First-principles data

NbTiZr (I212121) was studied in DFT (r2SCAN), where its plasma energy equals 2.18 eV, its √⟨v_F²⟩ equals 1.49 ×10⁵ m/s, its product of resistivity and mean free path equals 16.8 ×10⁻¹⁶ Ω m², its lowest Drude plasma frequency equals 1.89 eV, its ω_p,max equals 2.31 eV and its resistivity × MFP along the best axis equals 14.5 ×10⁻¹⁶ Ω m². Within DD-RSH-CAM, a chromium atom occupying a copper lattice site in wurtzite-stannite HgCu2SiSe4 is found to have a (+1/0) defect level above the top of the valence band of 1.34 eV and a (+1/0) defect level below the bottom of the conduction band of 0.11 eV. Pt9FeMg2 (P4/mmm) was studied in r2SCAN + spin-orbit coupling, where its magnetic anisotropy constant K equals -0.11 MJ/m³ and its magnetic anisotropy ΔE equals -0.12 meV per magnetic atom. A dysprosium-site vacancy in DyOF (dysprosium oxyfluoride) (R-3m) was studied in r2SCAN with HSE06 band edges, where its number of unpaired electrons outside 4f shells in charge state -1 equals 0.00. Within DFT (r2SCAN), non-crystalline cobalt-yttrium-boron (73 at.% Co, 18 at.% Y and 9 at.% B) (remark: a learned potential made the glass; the density missed its lab check) is found to have a mean coordination by solid-angle shells of 11.720 and a mean bond length by solid-angle shells of 2.649 Å. Y3CuGeSe7 (P63) was studied in r2SCAN + spin-orbit coupling, where its undoped Seebeck coefficient α at 600 K (scattering rate ∝ DOS) equals -664 μV/K. Within DFT (r2SCAN), Ir-193 Moessbauer spectrometry of Ir2Co3Ca2B4 (Fmmm) is found to have a quadrupolar splitting for Ir of 3.62 mm/s, a zz component of the Ir electric-field-gradient tensor in its principal axis system of 23.4 ×10²¹ V/m² and an Ir quadrupolar asymmetry parameter η_Q of 0.17. Zr2MnIn (Pmma) was studied in DFT (r2SCAN), where its modulus of the manganese nuclear quadrupole coupling e²Qq/h equals 41.1 MHz, its highest Mn NQR frequency equals 12.3 MHz, its zz component of the In electric-field-gradient tensor in its principal axis system equals -4.61 ×10²¹ V/m², its In quadrupolar asymmetry parameter η_Q equals 0.91, its modulus of the indium nuclear quadrupole coupling e²Qq/h equals 86.0 MHz and its highest In NQR frequency equals 13.3 MHz.